Calculated properties

| Formula | Symmetry | Theory | Remark | Result | observed |
|---|---|---|---|---|---|
| rhombohedral La3CoSi3I | R3m | DFT-r2SCAN | - | maximum local magnetic moment 1.33 μB; magnetisation μ0M 0.00 T; abs((N_↑ − N_↓)/(N_↑ + N_↓)) at EF 0.00 %; ferromagnetic stabilization energy relative to the lowest competing magnetic order -52.6 meV per magnetic atom | - |
| monoclinic Lu3HfV4O12 | P21/m | DFT-r2SCAN | - | maximum local magnetic moment 1.72 μB; magnetisation μ0M 0.48 T; abs((N_↑ − N_↓)/(N_↑ + N_↓)) at EF 100 %; ferromagnetic stabilization energy relative to the lowest competing magnetic order 11 meV per magnetic atom | - |
| monoclinic Ru7Nb3O20 | P21/m | DFT-r2SCAN | the magnetic order is undecided | maximum local magnetic moment 0.78 μB; magnetisation μ0M 0.05 T; abs((N_↑ − N_↓)/(N_↑ + N_↓)) at EF 23 % | - |
| monoclinic Sc2ZrTi2C4 | C2/m | DFT-r2SCAN | the magnetic order is undecided | maximum local magnetic moment 0.06 μB; magnetisation μ0M 0.08 T; abs((N_↑ − N_↓)/(N_↑ + N_↓)) at EF 43 % | - |
| tetragonal Ni(BF4)F | P4/n | r2SCAN+U+rVV10 | - | maximum local magnetic moment 1.74 μB; magnetisation μ0M 0.00 T; ferromagnetic stabilization energy relative to the lowest competing magnetic order -27 meV per magnetic atom | - |
| triclinic Ti35VBeGe35 | P1 | DFT-r2SCAN | the magnetic order is undecided | maximum local magnetic moment 0.58 μB; magnetisation μ0M 0.00 T; abs((N_↑ − N_↓)/(N_↑ + N_↓)) at EF 0.00 %; ferromagnetic stabilization energy relative to the lowest competing magnetic order 0.0 meV per magnetic atom | - |
| rhombohedral SrNi2V2O8 | R-3 | r2SCAN+U | - | maximum local magnetic moment 1.68 μB; magnetisation μ0M 0.00 T; ferromagnetic stabilization energy relative to the lowest competing magnetic order -24 meV per magnetic atom | - |
| tetragonal Ti2TcO6 | P42/mnm | r2SCAN+U | - | maximum local magnetic moment 1.66 μB; magnetisation μ0M 0.00 T; ferromagnetic stabilization energy relative to the lowest competing magnetic order -19 meV per magnetic atom | - |
| trigonal V3(BO3)2 | P-31c | DFT-HSE06 | - | maximum local magnetic moment 2.30 μB; magnetisation μ0M 0.00 T; ferromagnetic stabilization energy relative to the lowest competing magnetic order -338 meV per magnetic atom | - |
| monoclinic Na22Sb7S31 | P2 | DFT-r2SCAN | the magnetic order is undecided | maximum local magnetic moment 0.20 μB; magnetisation μ0M 0.00 T; ferromagnetic stabilization energy relative to the lowest competing magnetic order -1 meV per magnetic atom | - |
| tetragonal Ba4Sm2Cu5TaO14 | P4/mbm | DFT-r2SCAN | 4f moments left out | maximum local magnetic moment 0.50 μB; magnetisation μ0M 0.00 T; abs((N_↑ − N_↓)/(N_↑ + N_↓)) at EF 0.00 %; ferromagnetic stabilization energy relative to the lowest competing magnetic order -64 meV per magnetic atom | - |
| Zr4Mn3Fe3Co2 | P-6m2 | DFT-r2SCAN | - | maximum local magnetic moment 3.15 μB; magnetisation μ0M 0.97 T; abs((N_↑ − N_↓)/(N_↑ + N_↓)) at EF 20 %; ferromagnetic stabilization energy relative to the lowest competing magnetic order 29.7 meV per magnetic atom | - |
| trigonal GdHf16V(CN2)9N18 | P3m1 | DFT-r2SCAN | the magnetic order is undecided | maximum local magnetic moment 6.82 μB; magnetisation μ0M 0.10 T; ferromagnetic stabilization energy relative to the lowest competing magnetic order 0.0 meV per magnetic atom | - |
| CsCl-type MnHg | Pm-3m | DFT-r2SCAN | - | maximum local magnetic moment 4.25 μB; magnetisation μ0M 0.00 T; abs((N_↑ − N_↓)/(N_↑ + N_↓)) at EF 0.00 %; ferromagnetic stabilization energy relative to the lowest competing magnetic order -56.1 meV per magnetic atom | ordered moment 3.7 μB (powder, for Mn, neutron diffraction) |
| hexagonal ScFe6In2Sn4 | P6/mmm | DFT-r2SCAN | the magnetic order is undecided | maximum local magnetic moment 2.72 μB; magnetisation μ0M 0.00 T; abs((N_↑ − N_↓)/(N_↑ + N_↓)) at EF 0.00 %; ferromagnetic stabilization energy relative to the lowest competing magnetic order -2.5 meV per magnetic atom | - |
| cubic Mg12Zn3RhTe16 | I-43m | r2SCAN+rVV10 | - | maximum local magnetic moment 1.62 μB; magnetisation μ0M 0.00 T; ferromagnetic stabilization energy relative to the lowest competing magnetic order -3 meV per magnetic atom | - |
| σ-Ni2P2O7 | - | r2SCAN+U | - | maximum local magnetic moment 1.74 μB; magnetisation μ0M 0.00 T; ferromagnetic stabilization energy relative to the lowest competing magnetic order -3 meV per magnetic atom | - |
| hexagonal LaBeGe | P63/mmc | DFT-r2SCAN | - | maximum local magnetic moment 0.17 μB; magnetisation μ0M 0.10 T; abs((N_↑ − N_↓)/(N_↑ + N_↓)) at EF 30 % | - |
| cubic Tl4Nb4O13 | F-43m | DFT-r2SCAN | - | maximum local magnetic moment 0.57 μB; magnetisation μ0M 0.08 T; abs((N_↑ − N_↓)/(N_↑ + N_↓)) at EF 8 % | - |
| monoclinic Ta5WCrC5 | Cm | DFT-r2SCAN | - | maximum local magnetic moment 2.31 μB; magnetisation μ0M 0.00 T; abs((N_↑ − N_↓)/(N_↑ + N_↓)) at EF 0.00 %; ferromagnetic stabilization energy relative to the lowest competing magnetic order -5 meV per magnetic atom | - |
| monoclinic KHf3Ti6Sn2Bi3 | C2/m | DFT-r2SCAN | - | maximum local magnetic moment 0.98 μB; magnetisation μ0M 0.00 T; abs((N_↑ − N_↓)/(N_↑ + N_↓)) at EF 0.00 % | - |
| YbAlV2O8 | C2/m | DFT-HSE06 | the magnetic order is undecided | maximum local magnetic moment 0.98 μB; magnetisation μ0M 0.00 T; ferromagnetic stabilization energy relative to the lowest competing magnetic order 0.0 meV per magnetic atom | - |
| orthorhombic FePt2 | Immm | DFT-r2SCAN | - | maximum local magnetic moment 3.38 μB; magnetisation μ0M 1.04 T; abs((N_↑ − N_↓)/(N_↑ + N_↓)) at EF 22 %; ferromagnetic stabilization energy relative to the lowest competing magnetic order 66.9 meV per magnetic atom | - |
| tetragonal Cu2TaS4 | I-42m | r2SCAN+D4 | the magnetic order is undecided | maximum local magnetic moment 0.16 μB; magnetisation μ0M 0.00 T; abs((N_↑ − N_↓)/(N_↑ + N_↓)) at EF 0.00 %; ferromagnetic stabilization energy relative to the lowest competing magnetic order -3 meV per magnetic atom | - |
| monoclinic Rb3W2O8 | C2/c | DFT-r2SCAN | the magnetic order is undecided | maximum local magnetic moment 0.43 μB; magnetisation μ0M 0.04 T; ferromagnetic stabilization energy relative to the lowest competing magnetic order 0.0 meV per magnetic atom | - |
| Mn6Sc2O9 | P-31m | DFT-HSE06 | - | maximum local magnetic moment 4.15 μB; magnetisation μ0M 0.00 T; ferromagnetic stabilization energy relative to the lowest competing magnetic order -65 meV per magnetic atom | - |
| tetragonal LiMnCrO4 | P4122 | r2SCANh | - | maximum local magnetic moment 2.58 μB; magnetisation μ0M 0.00 T; ferromagnetic stabilization energy relative to the lowest competing magnetic order -15 meV per magnetic atom | - |
| Sr3Co8Si4 | I4/mmm | DFT-r2SCAN | - | maximum local magnetic moment 1.89 μB; magnetisation μ0M 0.00 T; abs((N_↑ − N_↓)/(N_↑ + N_↓)) at EF 0.00 %; ferromagnetic stabilization energy relative to the lowest competing magnetic order -8 meV per magnetic atom | - |
| hexagonal CrAlB4 | P6/mmm | DFT-r2SCAN | - | maximum local magnetic moment 2.46 μB; magnetisation μ0M 0.00 T; abs((N_↑ − N_↓)/(N_↑ + N_↓)) at EF 0.00 %; ferromagnetic stabilization energy relative to the lowest competing magnetic order -95 meV per magnetic atom | - |
| Ba2Gd5Bi2Te5 | I4/mmm | DFT-r2SCAN | - | maximum local magnetic moment 7.12 μB; magnetisation μ0M 0.00 T; abs((N_↑ − N_↓)/(N_↑ + N_↓)) at EF 0.00 %; ferromagnetic stabilization energy relative to the lowest competing magnetic order -29 meV per magnetic atom | - |
| triclinic CuNiAsO4 | P-1 | r2SCAN+U | - | maximum local magnetic moment 1.71 μB; magnetisation μ0M 0.00 T; ferromagnetic stabilization energy relative to the lowest competing magnetic order -7 meV per magnetic atom | - |
| Zr6MnBi2 | P-62m | DFT-r2SCAN | - | maximum local magnetic moment 3.02 μB; magnetisation μ0M 0.00 T; abs((N_↑ − N_↓)/(N_↑ + N_↓)) at EF 0.00 %; ferromagnetic stabilization energy relative to the lowest competing magnetic order -15 meV per magnetic atom | - |